Computed values

Task: estimate the r²SCAN result for a Ga atom (bonded to 4 O; 2.63 Å from the defect) at an O vacancy (charge +2; the missing O was bonded to 3 Ga; nearest metals Ga at 1.9 Å, Ga at 2.6 Å, Ga at 2.8 Å, Ga at 3.0 Å and Ga at 3.0 Å) in Ga-Zn-O in the amorphous phase (Ga:Zn at. ratio 5:1) (remark: such values missed their lab check; a learned potential made the glass; includes a lasting rearrangement of the glass).
Answer: quadrupole coupling C_Q of ⁷¹Ga 24.7 MHz and field-gradient asymmetry η 0.63

Task: estimate the r²SCAN result for a Ga atom (bonded to 5 O; 3.50 Å from the defect) at interstitial H (charge -1; as H on metal; nearest metals Ga at 1.6 Å, In at 1.9 Å, Ga at 2.9 Å, In at 3.3 Å and Ga at 3.4 Å) in amorphous In-Ga-Zn oxide (In:Ga:Zn = 2:3:1) (remark: such values missed their lab check; a learned potential made the glass; usually not the lowest form at this charge; includes a lasting rearrangement of the glass).
Answer: quadrupole coupling C_Q of ⁷¹Ga -30.5 MHz and field-gradient asymmetry η 0.45

Q: What does r²SCAN give for a Ga atom (bonded to 5 O at 1.87 to 1.98 Å) in In-Ga-O in the amorphous phase (In:Ga at. ratio 1:5) (quenched structure 3, no defects) (remark: such values missed their lab check; a learned potential made the glass; the sign means little, as η is near 1)?
A: The quadrupole coupling C_Q of ⁷¹Ga is 15.0 MHz and the field-gradient asymmetry η is 0.97.

Q: What does LAK on r2SCAN geometries give for a Ga atom (bonded to 5 O; 3.41 Å from the defect) at interstitial H (charge -1; as H on metal; nearest metals Ga at 1.7 Å, In at 1.9 Å, In at 2.4 Å, Ga at 2.9 Å and Ga at 3.4 Å) in In-Ga-O in the amorphous phase (In:Ga at. ratio 1:2) (remark: such values missed their lab check; a learned potential made the glass; usually not the lowest form at this charge)?
A: The quadrupole coupling C_Q of ⁷¹Ga is 17.1 MHz.

Q: What does r²SCAN give for a Ga atom (bonded to 4 O; 3.73 Å from the defect) at an O vacancy with one H 3.0 Å away (charge -1; as H on metal; the missing O was bonded to 3 Ga; the metals nearest to the vacant site are Ga at 1.5 Å, Ga at 1.8 Å, Ga at 2.3 Å, Ga at 3.2 Å and Ga at 3.5 Å) in Ga2O3 in the amorphous phase (remark: such values missed their lab check; a learned potential made the glass; metals trap two of the electrons)?
A: The quadrupole coupling C_Q of ⁷¹Ga is -22.5 MHz and the field-gradient asymmetry η is 0.27.

Q: What does r²SCAN give for a Ga atom (bonded to 4 O; 3.55 Å from the defect) at an O vacancy (charge +2; the missing O was bonded to 2 Ga and 1 Zn; nearest metals Ga at 1.9 Å, Ga at 2.2 Å, Zn at 2.5 Å, Ga at 3.4 Å and Ga at 3.5 Å) in Ga-Zn-O in the amorphous phase (Ga:Zn at. ratio 2:1) (remark: such values missed their lab check; a learned potential made the glass)?
A: The quadrupole coupling C_Q of ⁷¹Ga is -18.5 MHz and the field-gradient asymmetry η is 0.16.

Q: What does r²SCAN give for a Ga atom (bonded to 4 O; 3.94 Å from the defect) at an O vacancy holding one H (charge -1; as H on metal; the missing O was bonded to 3 Ga; nearest metals Ga at 1.7 Å, Ga at 1.7 Å, Ga at 1.7 Å, Ga at 3.5 Å and Ga at 3.7 Å) in amorphous In-Ga-Zn oxide (In:Ga:Zn = 1:4:1) (remark: such values missed their lab check; a learned potential made the glass; metals trap two of the electrons, and in HSE06 such forms are almost never as stable as charge +1; the sign means little, as η is near 1)?
A: The quadrupole coupling C_Q of ⁷¹Ga is -14.5 MHz and the field-gradient asymmetry η is 0.99.

Q: What does HSE06 on r2SCAN geometries give for a Ga atom (bonded to 4 O; 3.25 Å from the defect) at an O vacancy holding one H (charge -1; as H on metal; the missing O was bonded to 2 In, 1 Ga and 1 Zn; nearest metals In at 1.8 Å, Zn at 1.9 Å, Ga at 2.3 Å, In at 2.6 Å and Zn at 3.0 Å) in InGaZnO4 in the amorphous phase (remark: such values missed their lab check; a learned potential made the glass; it may ionize in a larger cell; metals trap two of the electrons, and in HSE06 such forms are almost never as stable as charge +1)?
A: The quadrupole coupling C_Q of ⁷¹Ga is 20.4 MHz.

Task: estimate the HSE06 on r2SCAN geometries result for a Ga atom (bonded to 4 O; 3.81 Å from the defect) at an O vacancy holding one H (charge -1; as H on metal; the missing O was bonded to 2 Ga and 1 Zn; nearest metals Ga at 1.2 Å, Ga at 1.8 Å, Zn at 2.1 Å, Ga at 3.4 Å and Ga at 3.7 Å) in amorphous Ga-Zn oxide (Ga:Zn = 1:1) (remark: such values missed their lab check; a learned potential made the glass; metals trap two of the electrons).
Answer: quadrupole coupling C_Q of ⁷¹Ga 15.1 MHz

Task: estimate the r²SCAN result for a Ga atom (bonded to 4 O; 3.56 Å from the defect) at an O vacancy holding two H (charge 0; as two H on metals; the missing O was bonded to 2 In and 2 Ga; nearest metals Ga at 1.6 Å, Ga at 1.9 Å, In at 2.9 Å, In at 3.4 Å and In at 3.5 Å) in amorphous In-Ga-Zn oxide (In:Ga:Zn = 3:2:1) (remark: such values missed their lab check; a learned potential made the glass; includes a lasting rearrangement of the glass).
Answer: quadrupole coupling C_Q of ⁷¹Ga 14.1 MHz and field-gradient asymmetry η 0.81

Q: What does r²SCAN give for a Ga atom (bonded to 4 O; 3.96 Å from the defect) at an O vacancy (charge 0; the missing O was bonded to 1 In and 2 Ga; nearest metals In at 1.5 Å, Ga at 1.8 Å, Ga at 2.5 Å, Ga at 3.0 Å and Ga at 3.6 Å) in In-Ga-O in the amorphous phase (In:Ga at. ratio 1:1) (remark: such values missed their lab check; a learned potential made the glass)?
A: The quadrupole coupling C_Q of ⁷¹Ga is -9.4 MHz and the field-gradient asymmetry η is 0.86.